monoclinic ZrO2 in P21/c, N on O's site next to N on O's site, charge +1, at a 3-fold site of O, C1 symmetry, local vibrational mode: the only one, mainly a stretch of N-N by r2SCAN → fraction of the mode's kinetic energy on one of the two N atoms of the defect 0.50, mode kinetic energy fraction on the second of the defect's two N atoms 0.50
B3 AlAs, O–C defect pair (O_As–C_As), charge 0, Cs symmetry, local vibrational mode: the 5th highest of 12 found about its light atoms by r2SCAN (remark: further local modes may be missing) → fraction of the mode's kinetic energy localized on the defect's O atom 0.72, fraction of the mode's kinetic energy on an Al atom 1.94 Å from the defect's O (larger fraction of 2 such atoms) 0.07, mode kinetic energy fraction on Al at 1.94 Å from the defect O atom (lower value of 2 such neighbors) 0.06, modal KE fraction (Al neighbour, 1.93 Å from defect O) 0.06, displacement angle θ relative to ⟨110⟩ (defect O) 1 deg
wurtzite GaN, substitutional Na on the Ga site (Na_Ga), charge -2, C3v symmetry, local vibrational mode: the 5th highest of 7, 2-fold degenerate, in a phonon gap by r2SCAN → fractional contribution to the mode's kinetic energy from the largest contributor of 3 nitrogen atoms 2.19 Å from the defect's sodium 0.23, proportion of the vibrational mode's kinetic energy carried by an N neighbour 2.19 Å away from the Na of the defect (2nd greatest share of 3 such neighbours) 0.22, fraction of the mode's kinetic energy localized on the defect's Na atom 0.20, fractional contribution to the mode's kinetic energy from the 3rd largest contributor of 3 nitrogen atoms 2.19 Å from the defect's sodium 0.20
zinc-blende ZnS in F-43m, Al on Zn's site next to interstitial H, charge 0, C3v symmetry, local vibrational mode: the 4th highest of 5, in a phonon gap by r2SCAN → modal KE fraction (S neighbour, 2.58 Å from defect Al) 0.28, fraction of the mode's kinetic energy localized on the defect's Al atom 0.14, modal KE fraction (nearby Zn, maximum of 3 values) 0.07, modal KE fraction (nearby Zn, 2nd highest value of 3) 0.07, squared amplitude of the normalized mass-weighted eigenvector on a nearby Zn atom (3rd largest value among 3 such atoms) 0.07, fractional contribution to the mode's kinetic energy from the largest contributor of 3 sulfur atoms 2.31 Å from the defect's aluminum 0.05
hafnon (HfSiO₄), Si–N defect pair (Si_Hf–N_O), charge 0, Cs symmetry, local vibrational mode: the 2nd highest of 3, mostly of atoms other than the defect's Si and N, in a phonon gap by r2SCAN (remark: may depend on the cell's size and k-points) → modal KE fraction (O neighbour, 2.01 Å from defect Si) 0.29, kinetic energy distribution (KED) fraction for one silicon atom in the vicinity of the defect 0.21, fraction of the mode's kinetic energy on an O atom 1.81 Å from the defect's Si (larger fraction of 2 such atoms) 0.09, mode kinetic energy fraction on O at 1.81 Å from the defect Si atom (lower value of 2 such neighbors) 0.09, fraction of the mode's kinetic energy localized on the defect's N atom 0.03, modal KE fraction (O neighbour, 1.86 Å from defect Si) 0.02
cubic GaAs, vacancy–Si defect pair (V_Ga–Si_Ga), charge 0, Cs symmetry, local vibrational mode: the 2nd highest of 3 by r2SCAN (remark: the ground state's spin is unsure) → fraction of the mode's kinetic energy localized on the defect's Si atom 0.81, fraction of the mode's kinetic energy on an As atom 2.41 Å from the defect's Si (larger fraction of 2 such atoms) 0.08, mode kinetic energy fraction on As at 2.41 Å from the defect Si atom (lower value of 2 such neighbors) 0.08, displacement angle θ relative to ⟨110⟩ (defect Si) 0 deg
zinc-blende InP in F-43m, P on In's site next to P on In's site, charge 0, C1 symmetry, local vibrational mode: the 4th highest of 15 found about its light atoms by r2SCAN (remark: further local modes may be missing) → share of the mode's kinetic energy on the defect's P with the longer distance to its nearest P 0.45, squared amplitude of the mode's normalized mass-weighted eigenvector on one P atom 2.28 Å from the defect's P 0.26, squared amplitude of the mode's normalized mass-weighted eigenvector on one P atom 2.29 Å from the defect's P 0.19, squared amplitude of the mode's normalized mass-weighted eigenvector on one P atom 2.27 Å from the defect's P 0.05, tilt of the atomic motion from a ⟨110⟩ direction for the defect's P with the larger nearest-P distance 6 deg
cuprite (Cu₂O), H–Cl defect pair (Hᵢ–Cl_O), charge -2, C1 symmetry, local vibrational mode: the 3rd highest of 3 by r2SCAN (remark: the structure may be metastable in r2SCAN) → fraction of the mode's kinetic energy localized on the defect's H atom 0.98, displacement angle θ relative to ⟨110⟩ (defect H) 3 deg
cubic Y2O3 in Ia-3, Ca on Y's site next to N on O's site, charge +3, C1 symmetry, local vibrational mode: the 3rd highest of 3, mostly of atoms other than the defect's N by r2SCAN → modal KE fraction (O neighbour, 1.39 Å from defect N) 0.49, modal KE fraction (O neighbour, 1.36 Å from defect N) 0.41, fraction of the mode's kinetic energy localized on the defect's N atom 0.06
C in Fd-3m, Al on C's site next to interstitial C, charge -2, Cs symmetry, local vibrational mode: the highest of 5 found about its light atoms, mainly a stretch of C-C by r2SCAN (remark: the defect has a further local mode, which wasn't calculated) → fraction of the mode's kinetic energy localized on the defect's C atom 0.52, squared amplitude of the mode's normalized mass-weighted eigenvector on one C atom 1.32 Å from the defect's C 0.44, squared amplitude of the mode's normalized mass-weighted eigenvector on one C atom 1.38 Å from the defect's C 0.03, displacement angle θ relative to ⟨100⟩ (defect C) 22 deg
β-SiC, H–C defect pair (Hᵢ–C_Si), 3C polytype, charge +1, C3v symmetry, local vibrational mode: the 3rd highest of 4, mostly of atoms other than the defect's H and C, in a phonon gap by r2SCAN → weight in the mode's kinetic energy distribution (KED) of a single C at 1.54 Å from the defect C, highest of 3 such atoms 0.29, mode kinetic energy fraction on the 2nd largest contributor of the 3 C neighbors 1.54 Å from the defect's C 0.29, fraction of the mode's kinetic energy on one C atom 1.54 Å from the defect C (3rd largest among 3 such atoms) 0.28
B1 MgO, Ga–B defect pair (Ga_Mg–B_Mg), charge +2, Cs symmetry, local vibrational mode: the 2nd highest of 4 by r2SCAN → fraction of the mode's kinetic energy localized on the defect's B atom 0.74, fractional contribution to the mode's kinetic energy from the largest contributor of 3 oxygen atoms 1.41 Å from the defect's boron 0.14, proportion of the vibrational mode's kinetic energy carried by an O neighbour 1.41 Å away from the B of the defect (2nd greatest share of 3 such neighbours) 0.04, fractional contribution to the mode's kinetic energy from the 3rd largest contributor of 3 oxygen atoms 1.41 Å from the defect's boron 0.04, displacement angle θ relative to ⟨111⟩ (defect B) 19 deg